Computed values

crystal, symmetry, system, functional, remark, result
IrMgLaSi2, I-4m2, 193Ir Mössbauer effect, DFT-r2SCAN, -, Ir quadrupole splitting -1.33 mm/s; main component V_zz of the EFG tensor at Ir -8.62 ×10²¹ V/m²; (V_xx − V_yy)/V_zz at the Ir site 0.00
cubic BP (110)/monoclinic Bi2O3 (11-1) heterojunction, -, -, r2SCAN+rVV10 with HSE06 band edges, -, ΔE_c (BP relative to Bi2O3) 0.31 eV
tetragonal TaP (001)/cubic GeTe (100), -, -, r2SCAN+rVV10, this method failed a lab check: work of separation, work of separation per unit area 1.32 J/m^2
orthorhombic Y2W3O12, Pbcn, electrons, r2SCAN + spin-orbit coupling, -, (S²σ/τ)_max at T = 600 K 9.3 ×10¹⁰ W/(m K² s); (S²σ/τ)_max at T = 900 K 9.4 ×10¹⁰ W/(m K² s)
IrVNb2, Ama2, -, DFT-r2SCAN, -, absolute value of eQV_zz/h at the iridium nucleus 44.4 MHz; highest NQR transition frequency for Ir 23.3 MHz
IrV2Ge, P21/m, -, r2SCAN + spin-orbit coupling, -, magnetic anisotropy constant K 1.65 MJ/m³; magnetic anisotropy ΔE 0.28 meV per magnetic atom
InAl3N4, Cm, -, DFT-r2SCAN, signs depend on the cell's orientation, electro-optic coefficient r13 0.92 pm/V; electro-optic coefficient r51 0.85 pm/V; electro-optic coefficient r11 0.72 pm/V; electro-optic coefficient r21 -0.67 pm/V; electro-optic coefficient r53 0.57 pm/V; electro-optic coefficient r33 -0.48 pm/V
IrRh5Zr2, Pbam, -, DFT-r2SCAN, -, absolute value of eQV_zz/h at the iridium nucleus 175 MHz; highest NQR transition frequency for Ir 87.6 MHz
(In0.896La0.104)2O3, Ia-3, random-alloy phase, DFT-HSE06, -, computed bowing constant of the band gap 1.09 eV
VBr2Cl, Cmcm, -, r2SCAN + spin-orbit coupling, -, orbital magnetic moment of vanadium with spins along the a axis -0.031 μ_B
FePd2Ag, P4/mmm, -, r2SCAN + spin-orbit coupling, -, orbital moment μ_L of Fe for spins parallel to the c axis 0.055 μ_B; orbital magnetic moment of iron with spins along the a axis 0.045 μ_B
Pt3IrY2Si4, P-4m2, 193Ir Mössbauer effect, DFT-r2SCAN, -, Ir quadrupole splitting -2.71 mm/s; main component V_zz of the EFG tensor at Ir -17.5 ×10²¹ V/m²; (V_xx − V_yy)/V_zz at the Ir site 0.00
Sr5Ag, C2/m, -, DFT-r2SCAN, -, Fermi-level density of states 0.77 per eV per atom; band-structure Sommerfeld coefficient γ_band 10.80 mJ/(mol K²)
AuCu2Pt, Pmmm, -, DFT-r2SCAN, -, main component V_zz of the EFG tensor at Pt 7.38 ×10²¹ V/m²; (V_xx − V_yy)/V_zz at the Pt site 0.99
kyanite-type Al2GeO5, P-1, "Al-on-Ge antisite (AlGe), Wyckoff position 2i (0.31, 0.29, 0.67), at the chemical potential limit that most favours the defect", r2SCAN with HSE06 band edges, further charges may be stable, formation energy (E_F = E_g/2) 0.40 eV
IrCa7N6, Ibam, -, DFT-r2SCAN, -, main component V_zz of the EFG tensor at Ir 30.3 ×10²¹ V/m²; (V_xx − V_yy)/V_zz at the Ir site 0.15; absolute value of eQV_zz/h at the iridium nucleus 597 MHz; highest NQR transition frequency for Ir 300 MHz
OsRa3O6, I4/m, -, DFT-r2SCAN, -, main component V_zz of the EFG tensor at Os -16.7 ×10²¹ V/m²; (V_xx − V_yy)/V_zz at the Os site 0.00; absolute value of eQV_zz/h at the osmium nucleus 346 MHz; highest NQR transition frequency for Os 173 MHz
cubic MgSe (100)/inverse perovskite K3AuO (100) heterojunction, -, -, r2SCAN+rVV10 with HSE06 band edges, -, ΔE_v (MgSe relative to K3AuO) 1.43 eV; ΔE_c (MgSe relative to K3AuO) 2.56 eV
Au2RhLa, I4/mmm, -, DFT-r2SCAN, -, main component V_zz of the EFG tensor at Au 13.6 ×10²¹ V/m²; (V_xx − V_yy)/V_zz at the Au site 0.00; absolute value of eQV_zz/h at the gold nucleus 180 MHz; highest NQR transition frequency for Au 89.8 MHz
ZrCoIrGa, F-43m, -, r2SCAN + spin-orbit coupling, -, orbital moment μ_L of Co for spins parallel to the c axis 0.036 μ_B; orbital moment μ_L of Ir for spins parallel to the c axis 0.026 μ_B; orbital magnetic moment of cobalt with spins along the a axis 0.037 μ_B; orbital magnetic moment of iridium with spins along the a axis 0.012 μ_B
SnHgK2Te2Se2, Fmm2, -, r2SCAN+rVV10, -, main component V_zz of the EFG tensor at Hg -8.04 ×10²¹ V/m²; (V_xx − V_yy)/V_zz at the Hg site 0.71
BiEuRa2O6, C2/m, -, DFT-r2SCAN, -, ΔH_f -2.42 eV/atom
YVO4, I41/amd, "neutral O vacancy, O-rich", DFT-r2SCAN, -, defect formation energy without geometry optimisation 5.97 eV; change in net magnetisation 0.0 μ_B
Dy2O3, P-3m1, -, DFT-r2SCAN, -, % of total integrated Raman intensity in the dominant peak 43